Calculated properties

| Compound | Case | Functional | Remark | Energy change on moving the solute from a substitutional site in bulk CoSi2 to the most stable segregation site [eV] |
|---|---|---|---|---|
| P on the Co site at the Σ11 (113)[1-10] symmetric tilt grain boundary in fluorite CoSi2 | solute coverage of one atom per 0.94 nm² | RPBE | not checked against measurements; the solute relaxes over 1 Å off that site | -0.38 |